Relaxed structures from a DFT study of an O vacancy holding one H in amorphous In2O3 (in cells of 150 atoms)

They can include metastable forms and reference structures, such as a clean host or a free molecule. Learned potentials proposed many of the starting structures, and made any amorphous part.

A periodic cell (HIn60O89, charge +1), relaxed in HSE06:
150
Lattice="12.4864 0 0 0 12.4864 0 0 0 12.4864" pbc="T T T"
O 1.856 10.893 0.071
In 8.23 3.086 0.207
O 7.255 1.126 0.267
O 6.228 3.932 0.413
In 11.04 4.874 0.448
In 2.575 0.382 0.515
O 8.946 5.244 0.491
O 4.644 12.4 0.552
O 3.219 4.596 0.673
In 11.813 1.666 0.874
In 2.755 6.588 0.903
O 11.216 6.938 0.977
O 6.806 7.161 1.016
In 8.969 7.332 1.017
O 9.791 12.318 1.018
In 5.139 2.129 1.092
O 1.405 8.137 1.164
O 12.408 3.781 1.549
O 3.924 9.799 1.736
In 10.728 10.535 1.669
In 5.605 8.631 1.923
O 9.195 9.117 1.946
O 3.015 1.856 2.036
In 6.122 5.358 2.094
O 6.935 11.148 2.108
In 7.977 0.643 2.226
O 8.571 2.754 2.189
O 4.407 6.804 2.282
In 1.878 9.945 2.321
In 2.849 3.878 2.547
O 12.191 0.728 2.607
O 2.495 11.906 2.627
In 0.087 7.401 2.655
O 12.296 9.602 2.685
In 4.723 11.671 2.672
O 5.829 1.05 2.794
O 4.93 3.733 2.808
O 1.692 5.836 2.875
O 10.561 5.567 3.27
In 1.578 1.026 3.638
In 8.316 10.079 3.582
In 9.079 4.058 3.709
In 12.281 4.286 3.66
O 10.27 11.127 3.727
O 6.598 8.737 3.769
O 2.366 8.634 3.942
O 1.595 3.219 4.044
In 3.302 6.812 4.144
In 10.708 0.73 4.246
O 8.617 0.778 4.168
In 5.679 2.385 4.308
O 10.719 2.958 4.411
In 7.052 6.753 4.708
O 12.28 7.658 4.683
O 4.615 11.089 4.691
O 7.405 3.43 4.839
In 11.579 9.773 4.775
O 9.686 8.606 4.875
O 5.077 6.309 5.09
O 0.012 1.208 5.225
H 6.991 4.212 5.215
In 10.505 6.609 5.231
O 0.76 10.905 5.257
O 2.745 1.063 5.495
O 7.787 10.791 5.538
O 8.749 5.517 5.585
In 5.871 9.678 5.637
O 4.65 3.449 5.689
O 12.016 5.005 5.679
O 2.512 5.682 5.804
In 2.34 9.61 5.766
In 2.589 3.239 5.932
O 6.016 1.062 5.957
In 8.026 0.542 6.17
O 4.135 8.667 6.322
O 7.224 8.092 6.397
In 4.388 12.337 6.409
O 10.127 1.024 6.522
In 11.489 2.864 6.464
In 0.757 6.562 6.53
In 1.043 0.099 6.578
In 8.985 9.43 6.653
In 4.37 5.754 6.985
O 10.883 10.36 6.978
O 2.672 11.281 7.12
O 0.969 2.962 7.197
O 11.171 7.288 7.219
O 1.275 8.481 7.17
In 8.391 4.45 7.423
In 5.366 2.72 7.548
O 6.435 5.42 7.519
O 7.579 2.553 7.597
O 5.567 10.653 7.593
O 3.538 3.967 7.83
O 10.461 3.907 8.084
O 4.172 1.018 8.159
In 12.107 9.12 8.232
O 8.214 12.239 8.162
In 10.456 12.23 8.198
O 12.449 0.591 8.331
In 7.221 7.237 8.318
In 4.416 8.918 8.374
O 3.773 6.971 8.626
O 8.528 9.165 8.637
O 0.793 5.933 8.685
In 1.691 4.054 8.783
O 8.857 6.038 8.812
In 11.086 6.087 8.915
In 7.032 10.749 9.137
In 2.586 11.315 9.132
O 0.696 10.613 9.249
In 7.662 1.604 9.486
O 6.172 8.571 9.505
O 5.787 2.767 9.647
O 9.761 1.181 9.879
O 11.337 8.012 9.946
O 10.617 10.936 9.887
O 3.91 10.107 10.018
In 10.533 3.157 10.136
In 4.527 1.121 10.209
O 0.313 3.193 10.19
In 2.405 6.764 10.177
In 0.597 1.141 10.258
O 6.285 12.466 10.287
O 2.985 4.649 10.417
O 2.525 0.357 10.488
In 9.595 9.196 10.5
O 8.384 3.413 10.589
O 6.363 5.811 10.649
O 10.684 5.204 10.793
In 8.457 5.56 10.857
O 1.56 8.586 10.903
In 5.041 4.217 11.044
O 8.183 10.809 11.147
In 0.207 10.629 11.22
O 8.527 7.665 11.429
In 9.798 12.213 11.411
In 6.123 7.713 11.455
O 11.921 0.105 11.671
O 4.096 2.398 11.778
O 3.916 7.426 11.782
In 1.707 3.849 11.949
O 1.071 5.918 11.886
In 12.416 7.732 11.91
In 3.425 9.517 11.983
O 10.463 2.8 12.291
O 5.681 9.563 12.342
O 11.223 9.611 12.262
In 6.533 11.534 12.349
O 1.207 1.865 12.352

A periodic cell (HIn60O89, charge +1), relaxed in r2SCAN:
150
Lattice="12.4864 0 0 0 12.4864 0 0 0 12.4864" pbc="T T T"
O 1.809 10.864 0.072
In 8.282 3.073 0.22
In 11.374 4.918 0.288
O 6.238 3.903 0.425
O 4.674 0.116 0.472
In 2.521 0.384 0.533
O 3.31 4.632 0.754
O 9.151 5.252 0.792
In 11.744 1.641 0.937
In 2.866 6.621 0.928
O 11.263 6.98 1.046
O 6.896 7.209 0.996
In 9.067 7.463 0.978
O 1.495 8.164 1.058
O 9.905 12.386 1.145
In 4.931 2.33 1.222
O 12.429 3.72 1.656
O 3.969 9.899 1.698
In 10.827 10.579 1.684
H 9.414 5.176 1.751
In 5.685 8.738 1.885
O 9.179 9.267 1.892
O 2.94 1.966 2.053
In 6.153 5.415 2.115
O 6.862 11.181 2.052
In 7.965 0.645 2.187
O 8.403 2.757 2.232
O 4.502 6.918 2.288
In 1.922 10.012 2.251
O 12.212 0.656 2.643
O 2.534 11.985 2.599
In 2.77 3.984 2.671
In 0.256 7.452 2.651
O 12.37 9.606 2.675
In 4.755 11.777 2.66
O 5.854 1.188 2.794
O 4.9 3.831 2.913
O 1.824 5.925 2.872
O 10.33 5.434 3.251
In 8.366 10.144 3.619
In 1.549 1.044 3.683
In 12.125 4.207 3.676
O 6.668 8.736 3.741
O 2.295 8.613 3.845
O 10.34 11.076 3.767
In 8.944 3.918 3.901
O 8.587 0.594 4.144
O 1.51 3.224 4.116
In 3.402 6.899 4.194
In 10.689 0.648 4.281
In 5.862 2.578 4.402
O 10.67 2.852 4.442
O 4.581 11.074 4.64
In 7.076 6.744 4.709
O 12.273 7.609 4.653
In 11.607 9.721 4.798
O 9.677 8.602 4.854
O 5.131 6.21 5.053
In 10.47 6.599 5.184
O 0.771 10.915 5.191
O 12.468 1.172 5.281
O 7.651 3.152 5.279
O 2.705 1.044 5.548
O 8.69 5.596 5.567
In 5.889 9.684 5.583
O 7.776 10.789 5.563
O 11.944 4.996 5.654
In 2.346 9.61 5.678
O 4.631 3.464 5.792
O 2.53 5.641 5.787
O 5.916 1.069 5.998
In 2.548 3.205 5.973
In 7.981 0.71 6.208
O 4.13 8.598 6.154
O 7.202 8.094 6.386
In 4.338 12.296 6.38
O 10.084 1.002 6.545
In 11.446 2.796 6.508
In 0.756 6.529 6.489
In 0.989 0.025 6.623
In 9 9.428 6.661
In 4.397 5.58 6.936
O 10.923 10.354 6.99
O 1.328 8.456 7.124
O 2.65 11.205 7.081
O 0.913 2.987 7.224
In 8.222 4.303 7.22
O 11.189 7.32 7.166
O 5.503 10.614 7.541
In 5.282 2.575 7.646
O 6.385 5.35 7.6
O 7.482 2.417 7.773
O 3.492 3.845 7.935
O 10.385 3.874 8.052
In 12.188 9.117 8.236
O 8.18 12.179 8.179
In 10.393 12.214 8.237
O 4.053 0.813 8.314
In 7.184 7.202 8.274
In 4.359 8.895 8.263
O 12.388 0.622 8.354
O 3.825 6.919 8.517
O 8.533 9.125 8.64
O 0.772 5.944 8.668
O 8.829 5.988 8.67
In 1.629 4.042 8.835
In 11.026 6.085 8.829
In 6.986 10.684 9.108
In 2.704 11.463 9.098
O 0.795 10.65 9.226
O 6.133 8.564 9.459
In 7.609 1.523 9.645
O 5.714 2.696 9.764
O 9.728 1.18 9.9
O 11.351 8.004 9.92
O 10.643 10.966 9.946
In 2.45 6.787 10.048
O 3.88 10.065 9.957
In 10.496 3.154 10.103
O 0.263 3.206 10.228
In 0.533 1.149 10.299
O 6.205 12.381 10.297
In 4.473 1.093 10.404
O 2.954 4.755 10.455
In 9.622 9.203 10.481
O 2.465 0.344 10.629
O 8.352 3.45 10.637
In 8.443 5.561 10.695
O 6.362 5.82 10.651
O 10.591 5.238 10.753
O 1.569 8.499 10.815
In 5.027 4.258 11.051
In 0.132 10.693 11.158
O 8.186 10.74 11.152
O 8.578 7.597 11.392
In 6.145 7.734 11.432
In 9.665 12.278 11.519
O 11.839 0.126 11.715
O 3.94 7.405 11.731
O 3.917 2.538 11.814
In 12.447 7.737 11.904
In 3.378 9.492 11.918
In 1.854 3.767 12.014
O 0.824 5.712 12.053
O 10.494 2.88 12.303
O 5.659 9.578 12.287
O 11.247 9.58 12.268
In 6.523 11.528 12.312
O 1.139 1.855 12.394
O 7.713 0.955 12.461

A periodic cell (HIn60O89, charge +1), relaxed in HSE06:
150
Lattice="12.4864 0 0 0 12.4864 0 0 0 12.4864" pbc="T T T"
O 7.732 0.935 0
O 1.818 10.874 0.028
In 8.286 3.058 0.231
In 11.37 4.914 0.286
In 2.555 0.367 0.531
O 6.247 3.88 0.453
O 4.678 0.082 0.551
O 3.282 4.612 0.731
O 9.176 5.256 0.828
In 11.784 1.663 0.914
In 2.87 6.603 0.922
O 11.281 6.975 1.034
O 6.889 7.215 0.991
In 9.055 7.441 0.965
O 1.517 8.16 1.069
O 9.902 12.32 1.136
In 4.934 2.31 1.224
O 12.415 3.72 1.66
O 3.972 9.889 1.724
In 10.807 10.535 1.697
H 9.459 5.194 1.782
In 5.668 8.71 1.892
O 9.197 9.205 1.929
O 2.938 1.956 2.044
In 6.169 5.405 2.142
O 6.886 11.191 2.065
In 7.979 0.628 2.204
O 8.463 2.723 2.22
O 4.494 6.895 2.283
In 1.943 9.997 2.283
O 12.208 0.71 2.635
In 2.767 3.974 2.648
In 0.245 7.451 2.623
O 2.521 11.976 2.594
O 12.387 9.613 2.672
In 4.772 11.775 2.681
O 5.872 1.198 2.79
O 1.826 5.928 2.845
O 4.88 3.824 2.899
O 10.329 5.41 3.259
In 8.364 10.108 3.619
In 1.556 1.053 3.664
In 12.119 4.182 3.68
O 6.647 8.748 3.745
O 10.34 11.068 3.768
In 8.949 3.905 3.878
O 2.323 8.643 3.898
O 1.524 3.234 4.107
O 8.623 0.631 4.157
In 3.366 6.889 4.163
In 10.706 0.648 4.269
In 5.861 2.58 4.388
O 10.666 2.855 4.467
O 12.26 7.604 4.617
In 7.047 6.741 4.705
O 4.606 11.123 4.668
In 11.613 9.717 4.791
O 9.698 8.611 4.877
O 5.092 6.298 5.08
O 7.622 3.233 5.243
In 10.471 6.596 5.168
O 12.471 1.163 5.26
O 0.757 10.891 5.26
O 2.704 1.043 5.524
O 7.782 10.785 5.54
O 11.95 4.996 5.637
O 8.686 5.643 5.572
In 5.887 9.713 5.593
In 2.34 9.619 5.742
O 4.625 3.474 5.761
O 2.512 5.676 5.767
O 5.962 1.079 5.954
In 2.556 3.192 5.966
In 8.004 0.713 6.206
O 4.136 8.69 6.227
O 7.197 8.111 6.377
In 4.364 12.337 6.413
In 11.437 2.802 6.505
In 0.743 6.526 6.477
In 1.013 0.064 6.61
O 10.106 1.008 6.576
In 8.984 9.446 6.653
In 4.367 5.63 6.928
O 10.889 10.344 7.032
O 1.278 8.451 7.117
O 2.654 11.26 7.144
O 0.91 2.943 7.211
In 8.209 4.343 7.185
O 11.187 7.277 7.165
In 5.323 2.664 7.601
O 6.367 5.373 7.579
O 5.551 10.642 7.576
O 7.507 2.461 7.746
O 3.461 3.908 7.881
O 10.408 3.884 8.065
O 4.139 0.98 8.201
In 7.195 7.215 8.249
In 12.126 9.057 8.22
O 8.191 12.209 8.173
In 4.429 8.916 8.298
In 10.4 12.209 8.259
O 12.434 0.523 8.382
O 3.832 6.954 8.511
O 8.533 9.148 8.631
O 0.767 5.926 8.653
O 8.812 5.984 8.666
In 1.616 4.039 8.802
In 11.021 6.053 8.827
In 7.018 10.724 9.124
In 2.542 11.291 9.159
O 0.682 10.515 9.313
O 6.169 8.542 9.478
In 7.603 1.559 9.61
O 5.733 2.746 9.729
O 9.704 1.196 9.91
O 11.316 7.984 9.922
In 2.488 6.752 10.035
O 3.865 10.036 9.979
O 10.576 10.999 10.011
In 10.487 3.153 10.111
O 0.273 3.191 10.205
In 4.458 1.125 10.265
In 0.554 1.153 10.289
O 6.198 12.43 10.3
O 2.966 4.723 10.437
O 2.483 0.339 10.513
In 9.597 9.201 10.477
O 8.351 3.451 10.665
O 10.572 5.227 10.748
In 8.43 5.556 10.68
O 6.361 5.804 10.701
O 1.606 8.412 10.835
In 5.048 4.23 11.076
O 8.134 10.741 11.139
In 0.046 10.733 11.223
O 8.586 7.586 11.392
In 6.144 7.73 11.446
In 9.611 12.302 11.535
O 11.825 0.178 11.7
O 3.969 2.483 11.792
O 3.959 7.386 11.752
In 12.454 7.717 11.88
In 3.364 9.453 11.939
In 1.851 3.766 11.979
O 0.798 5.677 12.042
O 10.511 2.882 12.299
O 11.24 9.543 12.287
O 5.642 9.573 12.302
In 6.492 11.534 12.316
O 1.188 1.84 12.368

A periodic cell (HIn60O89, charge +1), relaxed in r2SCAN:
150
Lattice="12.4864 0 0 0 12.4864 0 0 0 12.4864" pbc="T T T"
O 1.836 10.895 0.115
In 8.222 3.093 0.231
O 7.229 1.131 0.278
O 6.204 3.936 0.404
In 10.997 4.881 0.428
In 2.575 0.409 0.515
O 8.891 5.251 0.472
O 4.656 12.402 0.567
O 3.233 4.622 0.692
In 11.761 1.632 0.876
In 2.748 6.616 0.938
O 11.146 6.962 0.939
O 6.779 7.181 0.982
In 8.942 7.361 0.959
O 9.788 12.382 1.016
In 5.167 2.12 1.147
O 1.352 8.127 1.168
O 12.455 3.814 1.47
In 10.726 10.573 1.647
O 3.906 9.81 1.704
In 5.599 8.666 1.908
O 9.159 9.162 1.89
In 6.178 5.377 2.033
O 3.06 1.872 2.055
O 6.897 11.129 2.116
In 7.957 0.645 2.244
O 8.403 2.819 2.26
O 4.409 6.815 2.333
In 1.847 9.967 2.281
O 12.194 0.703 2.61
In 2.939 3.885 2.588
In 0.003 7.391 2.642
O 2.503 11.922 2.636
O 12.267 9.601 2.67
In 4.713 11.698 2.693
O 5.845 1.082 2.886
O 5.027 3.798 2.884
O 1.674 5.826 2.907
O 10.642 5.611 3.243
In 12.343 4.319 3.626
In 8.318 10.084 3.579
In 1.579 1.026 3.652
O 10.262 11.153 3.707
In 9.081 4.069 3.796
O 6.602 8.683 3.756
O 2.403 8.66 3.894
O 1.629 3.219 4.049
O 8.595 0.766 4.184
In 3.258 6.824 4.152
In 10.7 0.742 4.253
In 6.004 2.532 4.367
O 10.785 2.972 4.355
In 7.173 6.718 4.647
O 12.359 7.711 4.698
O 4.567 11.005 4.688
O 9.7 8.637 4.828
In 11.592 9.815 4.765
H 5.105 5.057 4.966
O 5.13 6.048 5.032
O 0.02 1.209 5.237
O 7.656 3.448 5.164
In 10.591 6.663 5.223
O 0.802 10.924 5.195
O 2.745 1.052 5.528
O 7.764 10.787 5.533
O 8.826 5.676 5.563
In 5.883 9.63 5.626
O 4.688 3.504 5.66
O 12.066 5.03 5.678
In 2.382 9.594 5.72
O 2.575 5.71 5.842
In 2.618 3.211 5.939
O 5.974 1.093 6.003
In 8.017 0.621 6.215
O 7.229 8.055 6.349
O 4.174 8.46 6.255
In 4.38 12.32 6.362
O 10.123 1.045 6.507
In 11.505 2.88 6.454
In 1.032 0.059 6.589
In 0.787 6.578 6.575
In 9.005 9.438 6.633
O 10.921 10.382 6.938
In 4.321 5.776 7.131
O 2.698 11.212 7.062
O 0.984 2.973 7.195
In 8.256 4.359 7.164
O 11.205 7.353 7.217
O 1.355 8.497 7.201
O 6.357 5.428 7.527
In 5.337 2.675 7.57
O 5.512 10.616 7.553
O 7.537 2.461 7.68
O 3.534 3.91 7.861
O 10.428 3.897 8.028
O 4.071 0.874 8.243
In 12.16 9.171 8.25
O 8.214 12.178 8.158
In 10.451 12.238 8.178
O 12.428 0.652 8.317
In 7.234 7.226 8.288
In 4.337 8.922 8.346
O 8.525 9.128 8.608
O 0.773 5.922 8.699
O 8.812 5.947 8.724
O 3.719 6.986 8.714
In 1.658 4.02 8.825
In 11.018 6.068 8.854
In 6.998 10.707 9.117
In 2.715 11.483 9.071
O 0.8 10.712 9.191
O 6.135 8.576 9.452
In 7.636 1.573 9.562
O 5.72 2.754 9.676
O 10.67 10.895 9.826
O 9.764 1.156 9.87
O 11.338 7.997 9.926
O 3.915 10.147 10.001
In 10.495 3.153 10.093
O 0.252 3.196 10.223
In 2.323 6.756 10.226
In 0.577 1.14 10.272
In 4.52 1.117 10.301
O 6.277 12.435 10.297
O 2.915 4.625 10.459
In 9.602 9.179 10.472
O 2.509 0.364 10.597
O 8.349 3.375 10.605
O 6.302 5.798 10.627
O 10.635 5.203 10.765
In 8.404 5.525 10.791
O 1.514 8.639 10.897
In 4.965 4.22 11.085
O 8.203 10.788 11.138
In 0.264 10.618 11.168
O 8.482 7.649 11.362
In 6.089 7.713 11.408
In 9.823 12.17 11.389
O 11.912 0.075 11.677
O 3.879 7.442 11.788
O 4.061 2.392 11.858
O 1.034 5.946 11.904
In 12.367 7.756 11.903
In 3.423 9.556 11.964
In 1.62 3.865 12.054
O 11.206 9.654 12.229
O 10.418 2.803 12.311
O 5.681 9.568 12.308
O 1.165 1.855 12.381
In 6.544 11.523 12.354

A periodic cell (HIn60O89, charge +1), relaxed in HSE06:
150
Lattice="12.4864 0 0 0 12.4864 0 0 0 12.4864" pbc="T T T"
O 1.865 10.92 0.074
In 8.219 3.085 0.237
O 7.245 1.116 0.288
O 6.199 3.912 0.438
In 10.978 4.869 0.44
In 2.612 0.409 0.51
O 8.892 5.253 0.469
O 4.67 12.381 0.611
O 3.202 4.599 0.686
In 11.804 1.647 0.847
In 2.736 6.593 0.924
O 11.166 6.945 0.946
O 6.771 7.178 0.99
In 8.931 7.349 0.96
O 9.783 12.325 1.004
In 5.185 2.088 1.128
O 1.387 8.137 1.18
O 12.455 3.815 1.449
O 3.914 9.811 1.729
In 10.712 10.54 1.656
In 5.58 8.638 1.919
O 9.172 9.12 1.921
O 3.065 1.861 2.046
In 6.179 5.372 2.059
O 6.921 11.149 2.128
In 7.967 0.639 2.25
O 8.458 2.793 2.243
O 4.382 6.803 2.328
In 1.875 9.962 2.323
O 12.206 0.751 2.593
In 2.948 3.865 2.576
In 0.021 7.412 2.618
O 2.507 11.92 2.637
O 12.291 9.62 2.664
In 4.733 11.705 2.72
O 5.859 1.102 2.878
O 5.01 3.81 2.897
O 1.648 5.829 2.89
O 10.604 5.55 3.246
In 1.59 1.035 3.638
In 12.345 4.315 3.62
In 8.313 10.076 3.575
O 10.28 11.136 3.706
In 9.098 4.032 3.79
O 6.583 8.7 3.756
O 2.422 8.684 3.948
O 1.648 3.232 4.047
In 3.217 6.821 4.125
In 10.732 0.735 4.236
O 8.648 0.756 4.173
In 5.996 2.547 4.362
O 10.808 2.962 4.372
In 7.148 6.72 4.635
O 12.328 7.697 4.659
O 4.59 11.052 4.718
O 9.711 8.635 4.842
In 11.597 9.802 4.763
H 5.072 5.095 4.969
O 5.095 6.081 5.042
O 7.669 3.446 5.142
O 0.038 1.185 5.216
In 10.576 6.649 5.2
O 0.797 10.889 5.262
O 2.747 1.046 5.511
O 7.768 10.778 5.51
O 8.805 5.701 5.575
In 5.886 9.661 5.632
O 4.684 3.51 5.653
O 12.064 5.032 5.659
O 2.558 5.772 5.832
In 2.387 9.599 5.786
O 6.024 1.097 5.946
In 2.628 3.18 5.947
In 8.046 0.67 6.198
O 7.216 8.063 6.338
O 4.187 8.53 6.314
In 11.505 2.884 6.449
In 4.412 12.363 6.393
O 10.151 1.06 6.523
In 1.053 0.072 6.58
In 0.765 6.57 6.571
In 8.988 9.452 6.614
O 10.893 10.366 6.959
In 4.291 5.826 7.125
O 2.715 11.259 7.126
O 0.979 2.964 7.189
In 8.247 4.392 7.151
O 11.193 7.307 7.211
O 1.299 8.492 7.192
O 6.334 5.448 7.525
In 5.366 2.767 7.554
O 5.557 10.634 7.585
O 7.543 2.509 7.679
O 3.504 3.975 7.825
O 10.444 3.904 8.04
O 4.179 1.057 8.127
O 8.23 12.215 8.13
In 12.094 9.113 8.23
In 10.453 12.234 8.185
O 12.458 0.579 8.324
In 7.251 7.237 8.262
In 4.423 8.93 8.381
O 8.524 9.148 8.591
O 0.763 5.917 8.697
O 8.794 5.943 8.735
O 3.708 7.022 8.714
In 1.651 4.032 8.81
In 11.007 6.04 8.855
In 7.043 10.758 9.112
In 2.562 11.286 9.135
O 0.669 10.611 9.249
O 6.179 8.545 9.475
In 7.626 1.61 9.551
O 5.732 2.8 9.672
O 9.742 1.171 9.879
O 11.299 7.982 9.925
O 10.594 10.922 9.863
O 3.906 10.106 10.029
In 10.49 3.153 10.102
In 4.505 1.132 10.183
O 0.257 3.179 10.207
In 2.337 6.754 10.227
In 0.588 1.135 10.254
O 6.273 12.473 10.278
O 2.521 0.355 10.456
O 2.917 4.609 10.455
In 9.575 9.182 10.466
O 8.352 3.38 10.629
O 6.297 5.779 10.695
O 10.629 5.193 10.77
In 8.393 5.524 10.798
O 1.515 8.613 10.924
In 4.968 4.193 11.106
O 8.163 10.799 11.128
In 0.219 10.618 11.233
O 8.492 7.647 11.375
In 6.086 7.706 11.425
In 9.794 12.191 11.395
O 11.909 0.092 11.658
O 4.1 2.326 11.829
O 3.879 7.432 11.803
O 1.048 5.948 11.891
In 12.358 7.732 11.882
In 1.606 3.867 12.03
In 3.417 9.527 11.998
O 11.198 9.618 12.246
O 1.208 1.842 12.347
O 10.429 2.795 12.311
O 5.671 9.558 12.328
In 6.527 11.523 12.353
